Computed values

- monoclinic ZrO$_{2}$ in #14, Bi incorporated on the Zr sublattice (BiZr), charge 0, spin 1/2, about C1 symmetry, nucleus: O with 3 Zr at 2.16 to 2.27 Å and 1 Bi at 2.28 Å, 2.28 Å from the atom with the most spin: DD-PBE0 on HSE06 geometries (remark: this charge is never the stable one) isotropic ¹⁷O hyperfine coupling a -25.0 MHz, axial ¹⁷O hyperfine coupling b (A∥ = a + 2b) -15.9 MHz, quadrupole coupling eQVzz/h of ¹⁷O -2.07 MHz, net spin on the atom (in its Voronoi cell) 0.098 electrons
- monoclinic HfO2 in P21/c, Ba on Hf's site next to a vacancy of O, charge -1, spin 1/2, on the O site with 3 Hf at a mean 2.08 Å, about C1 symmetry, nucleus: O with 4 Hf at 2.17 to 2.27 Å, 2.19 Å from the atom with the most spin: DD-PBE0 on HSE06 geometries isotropic ¹⁷O hyperfine coupling a -26.2 MHz, axial ¹⁷O hyperfine coupling b (A∥ = a + 2b) -6.15 MHz, quadrupole coupling eQVzz/h of ¹⁷O 0.48 MHz, net spin on the atom (in its Voronoi cell) 0.100 electrons
- theta-Al$_{2}$O$_{3}$, vacancy–N complex (VO–NO), charge 0, spin 1/2, on the O site with 3 Al at a mean 1.83 Å and the O site with 4 Al at a mean 1.93 Å, about Cs symmetry, nucleus: O with 3 Al at 1.75 to 1.88 Å, 1.75 Å from the atom with the most spin, mean of 2 alike: PBEsol on HSE06 geometries (remark: this charge is never the stable one) isotropic ¹⁷O hyperfine coupling a -31.6 MHz, axial ¹⁷O hyperfine coupling b (A∥ = a + 2b) -6.09 MHz, quadrupole coupling eQVzz/h of ¹⁷O 3.79 MHz, net spin on the atom (in its Voronoi cell) 0.041 electrons